{"formula": "trigonal AuCuSn₂ intermetallic", "sg": "P-31m, No. 162", "case": "+2.4% axial strain in the [1-100] direction", "xc": "GGA-PBEsol", "mean lateral strain ε_lat [%]": -0.940}
{"formula": "trigonal ordered In₀.₅Al₀.₅N", "sg": "P3m1, No. 156", "case": "-1.5% axial strain in the [0001] direction", "xc": "GGA-PBEsol", "mean lateral strain ε_lat [%]": 0.445}